Calculated properties

gaseous Fe(CO)2(NO)2 (name: dicarbonyldinitrosyliron) was studied in binary-encounter-Bethe (BEB) theory on G0W0 levels//ωB97X-D3(BJ) (remark: not checked against measurements; spin-contaminated), where its total electron-impact ionization cross section at 70 eV equals 15.5 Å², its total electron-impact ionization cross section at 100 eV equals 16.1 Å², its total electron-impact ionization cross section at 200 eV equals 14.2 Å², its total electron-impact ionization cross section at 500 eV equals 9.19 Å² and its total electron-impact ionization cross section at 1000 eV equals 5.81 Å². a single Ir adatom at an A step (with a square microfacet) of Au(111) was studied in transition-state theory on r2SCAN+rVV10 (remark: this method missed its lab check on barriers; the adatom is metastable, as it's lower once it enters or rearranges the surface), where its per-path rate constant for hopping along the foot of the step at 25 °C equals 0.0098 s⁻¹, its per-path rate constant for hopping along the foot of the step at 100 °C equals 8.0 s⁻¹, its per-path rate constant for hopping along the foot of the step at 250 °C equals 17000 s⁻¹ and its per-path rate constant for hopping along the foot of the step at 400 °C equals 1.2e+06 s⁻¹. Within r2SCAN-D4//rev-vdW-DF2, solid Ti(C15H21N3Si)(NMe2)2 (C15H21N3Si has SMILES Cc1c(C)c(C)[c-]([Si](C)(C)[N-]c2ncccn2)c1C) (molecular solid, P21/c, 8 f.u. per primitive cell) (remark: the same calculation in rev-vdW-DF2 missed its lab check on differences between like compounds) is found to have an electronic energy change on sublimation (no vibrational terms) of 123.0 kJ mol⁻¹, a sublimation enthalpy at 298 K, estimated as the static lattice energy magnitude minus 2RT of 118.0 kJ mol⁻¹ and a D4 vdW part of the vibrationless sublimation energy of 87.3 kJ mol⁻¹. He_i at the 90° Shockley partial in carbon (C) (space group #227) (Burgers vector 1/6⟨112⟩, line along ⟨110⟩, glide plane (111), core structure: glide set, with the double-period reconstruction, one defect per 10.1 Å of line) was studied in dielectric-dependent r2SCAN hybrid on r2SCAN geometries (remark: the same calculation in r2SCAN missed its lab check in Si), where its segregation energy to the dislocation for charge state 0, sign chosen so that positive means attraction equals 2.79 eV.